Q: What does r2SCAN meta-GGA give for Ti<sub>2</sub>CN [P4/mmm, No. 123]?
A: The calculated E<sub>gap</sub> is 0.0 eV.

Task: estimate the r²SCAN+U result for Rb2Tl2V2O7 [P-3m1].
Answer: calculated E<sub>gap</sub> 3.2 eV